crystal  space group  method  remark  formation energy per atom [eV atom⁻¹]
YbRuS3  Pnma  PBEsol  -  -1.08
VCu3  P63/mmc  revTPSS  doubtful: it includes the strain energy of another functional's geometry  0.19
Ba3SiCl2  Immm  PET-MAD-S 1.6 (machine-learned potential)  -  -1.72
Rb3ReH6  Fm-3m  SCAN+rVV10  -  -0.10